rev-vdW-DF2//r²SCAN+rVV10 run on iPrOH adsorbed on bare α-Al2O3(0001), molecularly adsorbed at 0.73 per nm² finished: adsorption energy (negative if bound) = -1.64 eV
RPBE//rev-vdW-DF2 run on Ru(CH2CHCHCH2)(PhEt) adsorbed on Ru(0001) precovered with 0.6 PhEt per nm², 1.59 nm² cell, PhEt: ethylbenzene (remark: the same calculation in rev-vdW-DF2 missed its lab check on clean surfaces) finished: adsorption energy (negative if bound) = 0.48 eV, change in adsorption energy from the clean surface (positive if weaker) = 0.88 eV
r²SCAN+rVV10 run on SiMe3(OEt) adsorbed on amorphous SiO2 with 2.1 OSiMe3 and 2.1 OH per nm², molecularly adsorbed at 0.69 per nm² (remark: not checked against measurements; one small patch, and a learned potential made the glass; the surface is metastable, as it has a lower form) finished: adsorption energy (negative if bound) = -1.02 eV
RPBE//rev-vdW-DF2 run on SiH3F adsorbed on Mo(110) (remark: the same calculation in rev-vdW-DF2 missed its lab check) finished: adsorption energy (negative if bound) = -1.87 eV, formation energy (against HF(g), SiH4(g) and H2(g)) = -2.84 eV